First-principles data

crystal; symmetry; case; functional; result; measured
BaAl2HfO6; R32, #155; -; r2SCAN+rVV10; hole mass (harmonic mean over directions) 1.049 m_e; -
ReNi2Zn; Pmmm, #47; -; PET-OMat-S (machine-learned potential); "shear modulus (Hill average) 72.90 GPa; Young's modulus (Hill average) 194.6 GPa; Poisson's ratio (Hill average) 0.335; longitudinal speed of sound in a polycrystal 4.911 km/s; transverse speed of sound in a polycrystal 2.446 km/s; elastic Debye temperature 351.4 K"; -
Ti2TaCo6Pt3; Pmm2, #25; -; DFT-r2SCAN; calculated band gap 0.0 eV; -
La2FeCoSi2; P-4m2, #115; (100) plane strained biaxially by -1.5%; DFT-r2SCAN; density of states within about 0.2 eV of the Fermi level 0.484 states/eV per atom; -
γ-silicon nitride; -; (001) plane strained biaxially by -1.5%; DFT-r2SCAN; "density 4.114 g/cm³; mean distance to the nearest neighbour 1.787 Å; shortest distance from Si to its first shell of neighbours 1.760 Å; longest distance from Si to its first shell of neighbours 1.888 Å; strain normal to the (001) plane 1.070 %"; unstrained Si3N4 (γ (cubic spinel), Fd-3m): density 4.012 g/cm³ (polycrystal)
Ge3HfO8; P2/m; -; DFT-r2SCAN; "lattice constant a 4.510 Å; lattice constant b 2.966 Å; lattice constant c 9.059 Å; density 7.184 g/cm³; mean distance to the nearest neighbour 1.909 Å; β of the conventional cell 90.35 °"; -
SrCaTi2O6; Cmmm, #65; -; DFT-PBE; formation energy -3.1 eV per atom; -
MgCdZn4S6; R3m; -1% biaxial strain in the (11-20) plane; DFT (LDA); calculated smallest direct gap 1.621 eV; -
Co7Ge4; P-6m2, #187; (0001) plane strained biaxially by +1.5%; SevenNet-0 (machine-learned potential); "energy relative to the unstrained cell 4.752 meV/atom; mean in-plane stress, positive in tension 4.057 GPa"; -
Cs2AgYF6; Fm-3m; -; revTPSS; volume 20 Å³ per atom; -
WPt; R-3m, #166; -; DFT-PBEsol; formation energy -0.1 eV per atom; -
Zn5Se3Te2; Imm2, #44; -; PBE+U; calculated smallest direct gap 1.108 eV; -
selenium (Se); Pm-3m, #221; -; CHGNet 0.3.0 (machine-learned potential); "shear modulus (Hill average) 11.86 GPa; Young's modulus (Hill average) 34.09 GPa; elastic constant C11 134.8 GPa; elastic constant C12 68.05 GPa; elastic constant C44 4.90 GPa; Poisson's ratio (Hill average) 0.437"; Se (amorphous): shear modulus 3.69 GPa (derived from measured elastic constants), Young's modulus 10.21 GPa (derived from measured elastic constants), Poisson's ratio 0.33
AlSb; F-43m; +0.5% uniaxial strain along [111]; MACE-MPA-0 (machine-learned potential); "energy relative to the unstrained cell 0.187 meV/atom; uniaxial stress, positive in tension 0.404 GPa"; -
HfTiSi2; Pmmm, #47; -; MACE-MPA-0 (machine-learned potential); volume 16 Å³ per atom; -
TaTiCN; P4/mmm, #123; +5.4% shear deformation between [001] and [100]; DFT-PBE; calculated band gap 0.0 eV; -